Simulation summary

- MnCoGe in Pnma, (001) surface, 10.5 Å film: PET-OMat-S (machine-learned potential) surface energy 2.09 J/m²
- ZnO in P3m1, Cd substituting for Zn (site 4 of 5), 1 in 15: HSE06 hybrid DFT calculated widest gap near the Fermi level 2.267 eV, calculated gap between filled and empty levels 2.267 eV; vs measured: undoped ZnO (phase not stated): band gap 3.37 eV (bulk literature value)
- monoclinic SnSi6 in Cm, neutral vacancy on the Si sublattice (site 1 of 12), Sn-rich environment, 42 atoms per supercell: DFT-LDA (remark: doubtful: it includes the strain energy of another functional's geometry) formation energy 1.54 eV
- monoclinic In6NSb2PAs2 in Cm: PET-MAD-S 1.6 (machine-learned potential) longitudinal speed of sound in a polycrystal 3.915 km/s, transverse speed of sound in a polycrystal 2.001 km/s, elastic Debye temperature 221.7 K